First-principles data

Compound  Symmetry  System  Functional  Remark  Electron affinity [eV]
W$_2$Mo$_2$S$_5$Se$_3$  -  two-dimensional crystal  r2SCAN  doubtful  3.80
hexagonal lithium peroxide  P6$_3$/mmc  (11$\bar{2}$0) facet, 7.9 Å thick layer  r2SCAN  -  2.40
SrSnO$_2$  -  two-dimensional crystal  PBE  doubtful  0.93
tetragonal CdZn$_2$S$_3$  I$\bar{4}$m2  (100) facet, 3.9 Å thick layer  RPBE  -  3.24
hexagonal AlInO$_3$  P6$_3$/mmc  (10$\bar{1}$0) facet, 11.4 Å thick layer  HSE06@PBE  -  3.85
platinum ditelluride  -  P substituting for Te in a sheet, 4.17% P doping  HSE06  -  4.41
R8 germanium  -  (11$\bar{2}$0) facet, 12.5-Å-thick slab passivated with hydrogen  r2SCAN  -  4.04
tetragonal CdTeMoO$_6$  P$\bar{4}$2$_1$m  two-dimensional crystal, thickness 1 layer  SCAN  -  4.80
YBiI6  R3  sheet, 1 layer  HSE06@PBE  -  3.14
Al2NP  P3m1  (11-20) surface, 6.9 Å film  RPBE+D3  -  3.59
rhombohedral GeSb$_2$STe$_3$  R3m  two-dimensional crystal, 2-layer-thick film  HSE06  doubtful  4.71
monoclinic In$_3$GaSe$_4$  Pm  two-dimensional crystal, 2-layer-thick film  LDA  doubtful  5.05